Calculated properties

Calculations on the initial uptake of HfCl4 after the inhibitor butanoic acid (100 Pa; a layer with a one-molecule gap in each cell wherever it stays) on clean W(110) vs. amorphous SiO2 with 4.1 OH/nm² (under 10 Pa of precursor) with transition-state theory on rev-vdW-DF2//r2SCAN+rVV10 (no better than guessing on published processes) (remark: this method missed its lab check on sticking probabilities; first steps on ideal surfaces, not a film's selectivity; one patch of a glass that a learned potential made; the slab has a lower form; this approach missed its lab check on selectivity; uptake on SiO2 is rough; uptake on W(110) is rough) yield a log10 of the uptake rate ratio of W(110) to SiO2 at 150 °C of 0.0 and a log10 of the uptake rate ratio of W(110) to SiO2 at 250 °C of 0.0.